Simulation summary

formula, case, functional, remark, "lowest unoccupied level of the slab (after the step, with any gaseous product gone, relative to vacuum) [eV]"
α-cristobalite SiO2(101) with a single-silanol density of 4.9 nm⁻², "reaction La-O-H* + LaCp3 → La-O-La(C5H5)2* + CpH (next cycle's ligand exchange; following O-H* + LaCp3 → O-La(C5H5)2* + CpH and then O-La(C5H5)2* + H2O → O-La(C5H5)(OH)* + CpH and then O-La(C5H5)(OH)* + H2O → O-La(OH)2* + CpH; the grafted La is bonded to two O and two OH of the surface), slab area 1.63 nm² per cell", HSE06-D3(BJ)//r2SCAN+rVV10, the reference surface relaxed to a lower form; the starting fragment isn't quite the equation's, -1.28